| Formula | Case | Theory | Remark | Result |
|---|---|---|---|---|
| decomposition of adsorbed Al(CH3CH(CH2)CH3)3F to adsorbed Al(CH3CH(CH2)CH3)2F and adsorbed CH3CH(CH2)CH3 on RuAl(100) with Al termination | - | optB88-vdW//rev-vdW-DF2 | this method puts whole depositions too far uphill | reaction energy (each species adsorbed separately) -0.20 eV |
| reaction Al(C2H5)2(acac)* → Al(C2H5)(acac)* + C2H5* on Al/Ir-terminated IrAl(110) | acac: acetylacetonate | optB88-vdW//rev-vdW-DF2 | this method puts whole depositions too far uphill; a bond is so stretched that an adsorbate may be little more than its pieces | reaction energy (each species adsorbed separately) -0.81 eV |
| amorphous HfO2 surface with an OH density of 6.7 nm⁻² | reaction C5H13O3Si* + H* → C5H14O3Si at a full inhibitor layer of trimethoxy(propyl)silane (bound by Si(nPr)(OMe)3 + H* → SiC5H13O2* + CH4O; 2.5 per nm²), A = 1.19 nm² per cell | r²SCAN+rVV10 | this method missed its lab check on layers' densities and losses; one patch of a glass that a learned potential made | reaction energy (to the adsorbed products) 1.12 eV; reaction energy (to the separated products) 2.25 eV; desorption energy of the gaseous product 1.13 eV |
| reaction Ru(chd)(CO)* → Ru(CO)* + chd* on Ru/Si-terminated CsCl-type RuSi(110) | chd: 1,3-cyclohexadiene | optB88-vdW//rev-vdW-DF2 | this method puts whole depositions too far uphill | reaction energy (each species adsorbed separately) 0.98 eV |
| Mo–ligand bond scission in Mo(N(CH3)2)* forming Mo* and N(CH3)2* on Mo3Si(110) with Si termination | - | RPBE//rev-vdW-DF2 | this method puts whole depositions too far uphill | reaction energy (each species adsorbed separately) 0.52 eV |
| scission of surface-bound COOH into surface-bound CO and OH on Ni(111) | - | RPBE//rev-vdW-DF2 | not checked against measurements | reaction energy (each species adsorbed separately) -0.88 eV |
| Ru(0001) clean surface | reaction OMe* → O* + CH3* (ligand's decomposition on a metal; following MeOH → OMe* + H), A = 1.01 nm² per surface cell | RPBE//r²SCAN+rVV10 | not checked against measurements | reaction energy -0.62 eV; reaction energy (to the product, at the best site found) -0.74 eV |
| reaction Ta((CH3)3CNH)N* + H* → TaN* + (CH3)3CNH2* on N-terminated ε-TaN(10-11) | - | RPBE//rev-vdW-DF2 | this method puts whole depositions too far uphill | reaction energy (each species adsorbed separately) 0.67 eV |
| model native oxide of Mo: a-MoO3, 4.1 OH nm⁻² | reaction [C2H5O]* + MoCl5 → Cl* + [C2H5O]MoCl4 at a full inhibitor layer of ethanol (bound by EtOH + OH* → C2H5O* + H2O; 3.4 per nm²), less one molecule per cell,, A = 1.46 nm² per cell | rev-vdW-DF2//r²SCAN+rVV10 | not checked against measurements; in the adsorbed product the ligand only bridges to the surface; one patch of a glass that a learned potential made | reaction energy (from the separated reactants to the adsorbed products) -1.05 eV |
| amorphous Ta2O5 surface with an OH density of 4.7 nm⁻² | reaction [C2H5O]* + MoO2Cl2 → Cl* + [C2H5O]MoO2Cl at a full inhibitor layer of ethanol (bound by EtOH + OH* → C2H5O* + H2O; 4.7 per nm²), A = 1.27 nm² per cell | rev-vdW-DF2//r²SCAN+rVV10 | not checked against measurements; one patch of a glass that a learned potential made; the slab has a lower form | reaction energy (from the separated reactants to the separated products) 0.10 eV |
| the reaction (EtCp)* → cyclo[C(CHCH3)CHCHCHCH]* + H* on Ni-terminated δ-Ni2Si(100) (axes b < a < c) | - | optB88-vdW//rev-vdW-DF2 | not checked against measurements | reaction energy (each species adsorbed separately) 0.04 eV |
| the reaction HN(CH3)2* → CH3NHCH2* + H* on Co(0001) | - | RPBE//rev-vdW-DF2 | not checked against measurements | reaction energy (each species adsorbed separately) 0.30 eV |
| H/Si(100)-(2×1) at one H per dimer atom | reaction Si-H* + Si3H8 → Si-SiH(SiH3)2* + H2, A = 1.18 nm² per cell | r²SCAN+rVV10 | not checked against measurements | reaction energy (from the separated reactants to the adsorbed products) -0.53 eV; reaction energy (from the separated reactants to the separated products) -0.47 eV; desorption energy of the gaseous product 0.06 eV |
| TiN(111) covered by a complete O layer continuing the N sublattice, with H on one third of the O atoms | reaction O-H* + RuO4 → O* and (RuO4·H)*, A = 0.93 nm² per cell | r²SCAN+rVV10 | not checked against measurements | reaction energy (from the separated reactants to the adsorbed products) -4.55 eV |
| the reaction HCOOH* + O* → HCOO* + OH* on Mo(110) precovered with 6.2 O per nm² | 1.12 nm² cell | r²SCAN+rVV10//rev-vdW-DF2 | not checked against measurements; the layer rearranges into a higher form than its reference, and a lower one may exist | reaction energy (each species adsorbed separately) -0.41 eV |
| the reaction SiH2I2* → SiH2I* + I* on Ni/Si-terminated NiSi(111) precovered with 2.6 Si per nm² | 1.16 nm² cell | r²SCAN+rVV10//rev-vdW-DF2 | not checked against measurements | reaction energy (each species adsorbed separately) -1.04 eV |
| amorphous SiO2 surface with an OH density of 4.1 nm⁻² | reaction [C2H3O2]* + Ta(NMe2)5 → NMe2* + [C2H3O2]Ta(NMe2)4 (Ta(NMe2)5 = pentakis(dimethylamido)tantalum) at a full inhibitor layer of acetic acid (bound by AcOH + OH* → C2H3O2* + H2O; 3.4 per nm²), less one molecule per cell,, A = 1.45 nm² per cell | r²SCAN+rVV10 | not checked against measurements; one patch of a glass that a learned potential made; the slab has a lower form | reaction energy (from the separated reactants to the adsorbed products) -0.84 eV |
| the reaction Mo(N(CH3)2)4(NH)* → Mo(HN(CH3)2)(N(CH3)2)3N* on Mo/N-terminated β-Mo2N(001) | - | r²SCAN+rVV10//rev-vdW-DF2 | this method puts whole depositions too far uphill | reaction energy (each species adsorbed separately) 0.37 eV |
| SiIOCH3(a) → CH3O(a) + SiI(a) at the Si-terminated NbSi2(10-12) surface | - | RPBE//rev-vdW-DF2 | not checked against measurements; the surface itself rearranges; a pose with a barely broken bond is lower | reaction energy (each species adsorbed separately) -0.84 eV |
| RhCl3* + AlCl2* → AlCl3* + RhCl2* on RhAl(110) (Al/Rh termination) | - | RPBE//rev-vdW-DF2 | this method puts whole depositions too far uphill | reaction energy (each species adsorbed separately) -0.84 eV |
| HCN(ads) → CN(ads) + H(ads) on the Ir(211) surface | - | optB88-vdW//rev-vdW-DF2 | not checked against measurements | reaction energy (each species adsorbed separately) -0.24 eV |
| AlN(0001) slab in which three of every four top aluminum atoms carry NH2 and the fourth carries NH3 | reaction Ru(chd)(CO)3 → Ru(chd)(CO)2* + CO (Ru(chd)(CO)3 = tricarbonyl(1,3-cyclohexadiene)ruthenium), A = 1.00 nm² per cell | rev-vdW-DF2//r²SCAN+rVV10 | not checked against measurements; the polar slab has an unscreened field | reaction energy (from the separated reactants to the adsorbed products) 1.61 eV; reaction energy (from the separated reactants to the separated products) 1.78 eV; desorption energy of the gaseous product 0.17 eV |
| the reaction SiCl2CH3* → SiClCH3* + Cl* on Si-terminated C54-TiSi2(111) | - | r²SCAN+rVV10//rev-vdW-DF2 | not checked against measurements | reaction energy (each species adsorbed separately) 0.00 eV |
| clean W(110) surface | reaction RuCpEt(CO)2 → Ru(C5H5)Et(CO)* + CO* (RuCpEt(CO)2 = dicarbonyl(cyclopentadienyl)(ethyl)ruthenium), A = 1.13 nm² per cell | r²SCAN+rVV10 | not checked against measurements | reaction energy (from the separated reactants to the adsorbed products) -5.11 eV |